Formula  Space group  Case  Theory  Remark  Result
bare Si0.5Ge0.5(100), with buckled dimers (p(2×2))  -  Si atom (in C4H12NSi; bonded to 2 C and N, and to Ge of the surface) of reacted SiMe2(NMe2)2 (split into C4H12NSi (on Ge and Si) and C2H6N (on Si)), coverage 0.82 per nm²  HSE06 ΔSCF on r2SCAN+rVV10 geometries  not checked against measurements; one random arrangement of the alloy; other products may be lower  XPS chemical shift of Si 2p3/2 relative to silicon bonded to 2 N and 2 C in gaseous BDMADMS 0.12 eV
amorphous oxide with a metal composition of In:Ga:Zn = 4:1:1  -  O atom (neighbours In at 2.14 Å (which has 5 O), In at 2.18 Å (5 O), In at 2.22 Å (4 O), In at 2.23 Å (5 O); 2.48 Å from the defect) at an O vacancy (charge 0; the missing O was bonded to 3 In; nearest metals In at 1.5 Å, In at 1.9 Å, In at 2.9 Å, In at 3.5 Å and In at 3.7 Å)  r2SCAN with a full core hole  such values missed their lab check; a learned potential made the glass; the structure isn't a minimum in HSE06  O K-edge absorption onset shift relative to the same atom without the defect -0.39 eV; centre-of-gravity shift of the O K-edge absorption spectrum with respect to the same atom in the defect-free cell -0.23 eV
cubic CoSi₂  Fm3̄m  fluorite-type structure, in tension along [100], other stresses relaxed  DFT-r2SCAN  run without spin, though a magnetic state lies lower at the highest stress; past the first instability in r2SCAN  true tensile stress at 45% strain 40.5 GPa; true tensile stress at 47.5% strain 41.3 GPa; true tensile stress at 50% strain 42.0 GPa; true tensile stress at 52.5% strain 42.4 GPa; true tensile stress at 55% strain 42.6 GPa; true tensile stress at 57.5% strain 42.7 GPa
the reaction CH2CCCHCHC* → CHCCCHCHC* + H* on Al/Ir-terminated IrAl(110)  -  -  rev-vdW-DF2  not checked against measurements  ΔrE for separately adsorbed species 0.21 eV
the gas-phase dissociative ionization e⁻ + GaMe(tBu) → Ga(tBu) + CH3⁺ + 2 e⁻  -  -  B2GP-PLYP-D3(BJ)//ωB97X-D3(BJ)  not checked against measurements  0 K thermochemical limit for the reaction 11.20 eV
a W vacancy in a stack of amorphous HfO2 between W(110) electrodes with 6.2 more O per nm²  -  in the electrode's outer plane at interface 1, at a site bonded to 2 O + 6 W, 8.8×10¹³ per cm²  DFT-HSE06  one site in one model; includes a wider rearrangement of the stack; a hybrid's energy for a metal is a doubtful reference; not checked against measurements  formation energy at the electrode's Fermi level (against bcc W) 0.62 eV
Mo(110), with half a layer of O in threefold hollows (2×1)  -  recoil ejection of Mo from the surface, kick along the outward normal to the Mo atom, which has 10 Mo-Mo and 1 Mo-O bonds to the surface and lies 1.20 Å below the highest atom, 1.12 nm² cell at 0 K, one trajectory after a recoil of 9.246 eV  r2SCAN molecular dynamics  -  rise in potential energy 13.78 fs into the simulation 1.29 eV; rise in potential energy 25.75 fs into the simulation 2.29 eV; rise in potential energy 41.68 fs into the simulation 3.85 eV; rise in potential energy 59.28 fs into the simulation 4.71 eV; rise in potential energy 77.28 fs into the simulation 5.57 eV; rise in potential energy 98.28 fs into the simulation 6.47 eV
cubic Mo₃Si  Pm3̄n  vacancies created by randomly removing Mo atoms, 12.0 per 100 lattice sites, or 16% of the Mo sites  LDA on PBEsol geometries  -  Fermi-level DOS per atom 0.62 states/(eV atom)
hydrogen atom adsorbed on the Al termination of RuAl(100)  -  the most weakly bound atom of an adsorbed layer of 9.8 H atoms/nm² (7 per cell), with the others left on the surface, most stable site  rev-vdW-DF2  -  Δr_max of the host atoms (due to all H in the cell) 0.26 angstrom; E_strain of the host lattice (whole cell, due to all H atoms) 0.70 eV
amorphous MoO₃ with 4.1 OH/nm² (model of the native oxide on Mo)  -  acetylacetone (enol) adsorbed, 1.46 nm² cell  ωB97M-V//r2SCAN+rVV10  not checked against measurements; a structure isn't fully relaxed; one patch of a glass that a learned potential made  molecular adsorption energy (negative if bound) -1.01 eV
the second intermediate in the aqueous cleavage of the Si-N bond of Si(OH)3-NHCH3 (a cluster model of SiCN) by F⁻  -  3 further explicit waters, etchant at 1 mol/L, associative path; at this point: adduct  B3LYP-D4/C-PCM  -  internuclear distance of the scissile Si–N bond to the leaving group 1.968 angstrom; Si–F bond distance (new bond) 1.726 angstrom; angle of the new bond relative to the bond to the leaving group 176 °
acac loss from adsorbed RuO(acac), giving RuO* + acac*, on Ru(101̄5)  -  acac: acetylacetonate  rev-vdW-DF2  -  Ru–O distance in the transition state, breaking bond 3.60 angstrom; absolute value of the transition-state imaginary frequency, frozen slab 73 cm⁻¹; net adsorbate charge at the transition state from Bader analysis -1.17 e; zero-point energy contribution to the forward activation barrier -0.05 eV
freestanding (010)-oriented Hf₀.₅Zr₀.₅O₂ thin film 3 cation layers thick, cut from the ferroelectric orthorhombic Pca2_1 phase  -  polar axis c, Hf and Zr in alternate planes, bare  r2SCAN on r2SCAN+rVV10 geometries  not checked against measurements  parent-crystal ΔE vs. bulk monoclinic (P21/c) 54.6 meV per cation
amorphous In-Ga-Zn oxide (In:Ga:Zn = 2:1:3)  -  O atom (neighbours Ga at 1.79 Å (which has 4 O), In at 2.13 Å (5 O), In at 2.17 Å (4 O); 2.68 Å from the defect) at an O vacancy (charge 0; the missing O was bonded to 1 In, 2 Ga and 1 Zn; nearest metals Ga at 1.5 Å, In at 1.9 Å, Zn at 2.0 Å, Ga at 2.4 Å and In at 3.2 Å)  HSE06 ΔSCF on r2SCAN geometries  not checked against measurements; a learned potential made the glass  ΔBE(O 1s) relative to the O mean in the defect-free film -0.35 eV
CO2 adsorbed on Al/Ni-terminated NiAl(110) precovered with 4.3 CO per nm²  -  0.94 nm² cell  RPBE//rev-vdW-DF2  the same calculation in rev-vdW-DF2 missed its lab check on clean surfaces  E_ads (negative if bound) 0.23 eV; change in adsorbate binding energy from the clean surface (positive = weakened, negative = strengthened) 0.04 eV
the gas-phase dissociative electron attachment e⁻ + HfCp2Cl2 → HfCpCl2 + Cp⁻  -  -  r2SCAN-D4//ωB97X-D3(BJ)  not checked against measurements  0 K thermochemical limit for the reaction 2.03 eV
dissociation of adsorbed NH into adsorbed H and N on Ni(111)  -  -  rev-vdW-DF2  not checked against measurements  ΔrE for separately adsorbed species 0.29 eV
gas-phase reaction MgCp2 → MgCp + Cp  -  -  PBE0-D3(BJ)  -  smallest Mg-C interatomic distance to the leaving ligand in the reactant 2.322 angstrom; d_max(Mg-C) to the leaving ligand in the reactant 2.325 angstrom; total Wiberg-Mayer bond index to the leaving ligand 0.31; Bader charge of the leaving ligand in the reactant -0.85 e; electronic dissociation energy to frozen fragments 359 kJ mol⁻¹
a free film of polar orthorhombic (Pmn21) HfO2  -  bare, from bulk and surface energies alone  one-shot HSE06 on r2SCAN+rVV10 orbitals and geometries  the same calculation in r2SCAN+rVV10 missed its lab check; rough under about 2 nm  thickness below which it is more stable than the monoclinic (P21/c) phase (at that phase's density) 1.0 nm
α-cristobalite SiO2(101) with 4.9 single silanols per nm²  -  etch step (*O)3SnF + HCl(g) → (*O)2SnClF···*OH (HCl adding across the Sn-O back bond; Sn in place of the reacting Si atom), 1.63 nm² cell  r2SCAN+rVV10  charges from the smooth valence density  Bader charge of the reacting Sn atom at the transition state 2.55 e; Bader charge of the reacting O atom at the transition state -1.41 e; Bader charge of the reacting Cl atom at the transition state -0.45 e; Bader charge of the reacting H atom at the transition state 0.48 e
amorphous InGaZnO4 (cooled at 3 K/ps)  -  Zn atom (with a share of the trapped electrons; neighbours O at 1.89 and 1.95 Å; nearest metal Ga at 2.34 Å; 2.74 Å from the defect) at interstitial H (charge -1; as a hydroxyl; nearest metals Ga at 2.4 Å, Zn at 2.5 Å, Ga at 2.5 Å, Zn at 2.7 Å and Zn at 2.8 Å)  DFT-r2SCAN  such values missed their lab check; a learned potential made the glass; it may ionize in a larger cell; metals trap two of the electrons, and in HSE06 such forms are almost never as stable as charge +1; includes a lasting rearrangement of the glass  ⁶⁷Zn quadrupolar coupling constant C_Q 47.3 MHz; quadrupolar asymmetry 0.72
CH₂CHCH₂* dissociation to CH₂CHCH* + H* on Si-terminated IrSi(011) (cell axes ordered b < a < c)  -  -  optB88-vdW//rev-vdW-DF2  the same calculation in rev-vdW-DF2 missed its lab check  forward barrier Ea,fwd, referenced to the adsorbed reactant 1.19 eV
TiN (100), bare  -  RuO4 adsorbed on a full inhibitor layer of butanal (bound by butanal → C4H7O* + ½ H2; 5.6 per nm²), 1.78 nm² cell  transition-state theory on r2SCAN+rVV10  not checked against measurements; each molecule is taken to wait as the bound ion; the adsorbed precursor is ionized, so this holds only at about one per cell; with estimated vibrations  Arrhenius desorption activation energy of the intact molecule at 250 °C 0.95 eV; log10 of the prefactor of molecular desorption in s⁻¹ at 250 °C 15.4; log10 of the rate coefficient for molecular desorption in s⁻¹ at 150 °C 4.1; log10 of the rate coefficient for molecular desorption in s⁻¹ at 250 °C 6.3; log10 of the rate coefficient for molecular desorption in s⁻¹ at 350 °C 7.7
CH₃O* → HCHO* + H* on Pt(111)  -  -  rev-vdW-DF2  not checked against measurements  ΔrE for separately adsorbed species -0.39 eV